First-principles data

We ran HSE06 on Br₁₂K₄OTi₄ in C2/m, no. 12 and found that its calculated bandgap energy is 1.9 eV.
We ran r²SCAN+U on As₂O₈VYb in C2/m, no. 12 and found that its atomic volume is 13 Å³ per atom.
When the silver scandium zirconium telluride Ag₃Sc₃ZrTe₈ in R3̄m, no. 166 is calculated with r²SCAN+rVV10, the Te 5s-band center vs. VBM (occupied states) is -11.27 eV, the Te 5p electron count per atom (filled states) is 4.7 and the Te 5p-band center vs. VBM (occupied states) is -2.84 eV.
We ran r²SCAN on intermetallic Mg₃IrCu in Cmcm, no. 63 and found that its real part of the dielectric constant at a wavelength of 633 nm is -8.9 and its imaginary part of the dielectric constant at a wavelength of 633 nm is 12.
When CuMg2GaSe4 in I-42m is calculated with GW (G0W0@r²SCAN), the quasiparticle renormalization factor Z at the VBM is 0.70 and the QP weight at the CBM is 0.79.
We ran r²SCAN+U on KMnO₈P₂ in P1̄, no. 2 and found that its hole effective mass mh* at 2° to the [111̄] axis is 1.4 m₀, its hole effective mass at 27° from the a* axis is 7.6 m₀ and its hole effective mass mh* at 24° to the [011] axis is 15 m₀.
When the barium rhodium arsenide BaRhAs₂ in Fmm2, no. 42 is calculated with r²SCAN, the reflection dip wavelength λ_dip is 430 nm and the dip reflectance is 36 %.
When the rubidium lanthanum zinc sulfide RbLaZnS₃ in Cmcm, no. 63 is calculated with r²SCAN, the non-SOC r2SCAN band gap is 3.09 eV.
We ran r²SCAN on intermetallic Ni₄Rh₂Cu₃ in C2/m, no. 12 and found that its resistivity–mean free path product along the worst axis is 11.2 ×10⁻¹⁶ Ω m² and its spin polarization P of the electric current is 55 %.
When intermetallic CrMnFeGa in I4̄m2, no. 119 is calculated with r²SCAN, the resistivity–mean free path product along the worst axis is 17.6 ×10⁻¹⁶ Ω m² and the spin polarization P of the electric current is -35 %.
We ran r²SCAN on Al₂B₂Na₂O₇ in Cc, no. 9 and found that its electron effective mass along c is 0.49 m₀, its electron mass parallel to the a-axis is 0.55 m₀ and its me*[010] is 0.55 m₀.
We ran r²SCAN on the yttrium vanadium ruthenium silicide Y₂VRu₅Si₂ in P4/mbm, no. 127 and found that its reflection dip wavelength λ_dip is 430 nm and its dip reflectance is 51 %.
When silver(I) hexafluorophosphate (AgPF₆) in R3̄, no. 148 is calculated with r²SCAN, the average QTAIM charge of Ag is 0.87 e, the average QTAIM charge of P is 4.00 e and the average QTAIM charge of F is -0.81 e.
We ran r²SCAN+rVV10 on AgBi3Te5 in C2/m and found that its elastic stiffness C46 is -1.2 GPa.
We ran r²SCAN on intermetallic Nb₅W₄Al in P4/mmm, no. 123 and found that its electric field gradient (EFG) Vzz at aluminum nuclei is -0.49 ×10²¹ V/m², its EFG asymmetry parameter η at the Al site is 0.00, its Al quadrupolar coupling constant CQ (absolute value) is 1.73 MHz and its highest ν_NQR(Al) is 0.519 MHz.
We ran r²SCAN+rVV10 on As₂Cs₂S₆Sn in P3̄m1, no. 164 and found that its first-neighbor distance r(As–S) is 2.25 Å, its first-neighbor distance r(Sn–S) is 2.58 Å and its first-neighbor distance r(Cs–As) is 3.60 Å.